Computed values

When an O atom (neighbours Ga at 1.93 Å (which has 5 O), Ga at 2.09 Å (5 O), In at 2.14 Å (5 O); H at 1.77 Å; 1.78 Å from the defect) at an O vacancy holding one H (charge 0; as H on metal; the missing O was bonded to 1 In, 1 Ga and 1 Zn; nearest metals Ga at 1.6 Å, In at 1.8 Å, Ga at 2.6 Å, Ga at 3.5 Å and Ga at 3.6 Å) in amorphous-phase InGaZnO4 is calculated with HSE06 on r²SCAN geometries (remark: a learned potential made the glass; the structure isn't a minimum in HSE06; this form is never the stable one in HSE06), the N_s↑ − N_s↓ in the atom's PAW sphere is 0.004 electrons and the p contribution to the atom's net spin in its projector augmented-wave (PAW) sphere is 0.048 electrons.